With HSE, we obtain for Cs2Hg2Te3 (C2/m, monoclinic) a min. Te–1NN distance of 2.823 Å and a maximum first-shell bond length around tellurium of 3.048 Å.
Calculations on Fe2PdPtTe8 (C2/m, monoclinic) (biaxially strained by +1% in the (001) plane) with GGA-PBEsol (remark: doubtful) yield a min. Te–1NN distance of 2.544 Å.
Calculations on AlMn3Te6 (Pm, monoclinic) with GGA-PBEsol yield a min. Te–1NN distance of 2.581 Å and a maximum first-shell bond length around tellurium of 2.830 Å.
With r²SCAN+rVV10, we obtain for ordered WSe0.25Te1.75 (Pm, monoclinic) a min. Te–1NN distance of 2.719 Å and a maximum first-shell bond length around tellurium of 2.741 Å.
Calculations on ordered Bi2S0.5Te2.5 (Cm, monoclinic) with r²SCAN+D3(BJ) yield a min. Te–1NN distance of 3.040 Å and a maximum first-shell bond length around tellurium of 3.309 Å.
Calculations on SSe2Te3Zn6 (Pm, monoclinic) with GGA-PBEsol yield a min. Te–1NN distance of 2.586 Å and a maximum first-shell bond length around tellurium of 2.644 Å.
With GGA-PBEsol, we obtain for Hg2Pb3S2Te3 (Cm, monoclinic) a min. Te–1NN distance of 2.751 Å and a maximum first-shell bond length around tellurium of 3.239 Å.
Calculations on HgPb2Se3SnTe (Pm, monoclinic) with r²SCAN yield a min. Te–1NN distance of 2.952 Å and a maximum first-shell bond length around tellurium of 3.479 Å.
Calculations on Pd2TeSe3 (Pc) with rev-vdW-DF2 yield a min. Te–1NN distance of 2.656 Å and a maximum first-shell bond length around tellurium of 2.701 Å.
Calculations on PdTe5 (C2/m, monoclinic) with r²SCAN yield a min. Te–1NN distance of 2.689 Å and a maximum first-shell bond length around tellurium of 3.669 Å.